Simulation summary

Calculations on Ga diffusion along the coincidence interface of Cu(111) with β-Si3N4(0001) (matched at 9:1 surface cells, rotated by 0°, Si3N4 strained by -0.3% and -0.3%) with r²SCAN (remark: this method missed its lab check; an idealized interface) yield an Em of the substitutional Ga–Cu vacancy pair along [-101] of 0.98 eV, an Em of the substitutional Ga–Cu vacancy pair along [1-21] of 0.98 eV, a barrier to gallium migration by an interstitial or interstitialcy mechanism along [-101] of 2.07 eV and a barrier to gallium migration by an interstitial or interstitialcy mechanism along [1-21] of 2.07 eV.